formula  symmetry  case  functional  remark  result
Zn adatom on free-standing monovacancy graphene (one C atom missing)  -  adatom at its binding site  r2SCAN+rVV10  -  Bader charge of Zn 0.84 e; Hirshfeld moment of Zn 0.00 μB; net spin moment 0 μB; shortest Zn-C distance 1.86 Å
single Zn adatom on a defect-free, free-standing h-BN monolayer  -  adatom at its binding site  r2SCAN+rVV10  -  Bader charge of Zn 0.02 e; Hirshfeld moment of Zn 0.00 μB; net spin moment 0 μB; shortest Zn-B distance 3.53 Å; shortest Zn-N distance 3.54 Å
wurtzite zinc(II) oxide  -  Cu_{Zn}–Zn_{i} pair, q = +1  r2SCAN meta-GGA  -  Bader charge of Zn (one atom 1.1 Å from the defect's centre) 1.16 e; Bader charge of O (one atom 1.8 Å from the defect's centre) -1.22 e; Bader charge of O (mean over 2 atoms 2.3 Å from the defect's centre) -1.26 e; Bader charge of O (one atom 2.5 Å from the defect's centre) -1.21 e; Bader charge of O (one atom 3.1 Å from the defect's centre) -1.30 e; Bader charge of Zn (mean over 2 atoms 3.1 Å from the defect's centre) 1.26 e
one zinc atom on an unsupported, defect-free monolayer of 1H-WSe2  -  adatom at its binding site  r2SCAN+rVV10  -  Bader charge of Zn 0.05 e; Hirshfeld moment of Zn 0.00 μB; net spin moment 0 μB; shortest Zn-Se distance 3.45 Å
OH-terminated amorphous InGaZnO4 (6.9 OH nm⁻²)  -  surface Zn atom (bonded to 3 O, and to Cl of the adsorbate; 3.3 Å below the adsorbate-free surface's top heavy atom) beside reacted GaCl3 (split into Cl2Ga (on O) and Cl (on Zn)), θ = 0.86 nm⁻²  r2SCAN on r2SCAN+rVV10 geometries  one small patch, and a learned potential made the glass; the surface is metastable, as it has a lower form; other products may be lower  Bader charge of Zn (ground state) 1.26 e; Bader charge of Zn (with the core hole, counting its charge) 1.84 e
one zinc atom on an unsupported, defect-free monolayer of 1H-WS2  -  adatom at its binding site  r2SCAN+rVV10  -  Bader charge of Zn 0.06 e; Hirshfeld moment of Zn 0.00 μB; net spin moment 0 μB; shortest Zn-S distance 3.40 Å
titanium monocarbide  Fm-3m, cubic  zinc interstitial migration  r2SCAN meta-GGA  -  Bader charge of Zn (in the lowest state) -0.27 e; magnetic moment of Zn (in the lowest state) 0.0 μB; relaxation volume (in the lowest state) 17.7 Å³; shortest Zn-C distance (in the lowest state) 2.04 Å; shortest Zn-Ti distance (in the lowest state) 2.37 Å
Zn_W in a-W2N  -  average over sites  r2SCAN meta-GGA  a learned potential made the glass  Bader charge of Zn -0.06 e; Bader volume of Zn 12.7 Å³; magnetic moment of Zn 0.0 μB; distance from Zn to its nearest atom 2.47 Å
hafnium mononitride  Fm-3m, cubic  vacancy-mediated zinc diffusion, occupying the Hf lattice site, associated with a missing Hf atom  r2SCAN meta-GGA  -  Bader charge of Zn (at the transition state) 0.99 e; magnetic moment of Zn (at the transition state) 0.0 μB; relaxation volume (at the transition state) 3.0 Å³; shortest Zn-N distance (at the transition state) 2.01 Å
Zn interstitial in a-InGaZnO4  -  q = +2, average of the lowest-energy sites of the cells  r2SCAN meta-GGA  a learned potential made the glass  Bader charge of Zn 1.31 e; net spin moment 0 μB
(0001)-oriented α-Al2O3 with its surface hydroxylated to 15.3 bridging OH per nm²  -  Zn atom (bonded to 2 C, and to O of the surface) of intact adsorbed ZnMe2, θ = 0.73 nm⁻²  r2SCAN on r2SCAN+rVV10 geometries  -  Bader charge of Zn (ground state) 0.90 e; Bader charge of Zn (with the core hole, counting its charge) 1.47 e; adsorbate's gain of Bader electrons with the core hole (which overstates the charge transfer) 0.13
one Zn atom on free-standing monolayer 1H-MoSe2 with one Se vacancy in the upper face  -  where it lands from below  r2SCAN+rVV10  -  Bader charge of Zn 0.08 e; Hirshfeld moment of Zn 0.00 μB; net spin moment 0 μB; shortest Zn-Se distance 3.28 Å